compound, case, theory, density of states within about 0.4 eV of the Fermi level [states/eV per atom]
D019 Mg₃Y, "neutral Mg vacancy defect (Vac_Mg), 24-site supercell", DFT (PBEsol), 0.815